Rhodium on the titanium site in cubic TiC (substitution level 1/16) was studied in DFT (r2SCAN), where its substitution energy equals 3.9 eV.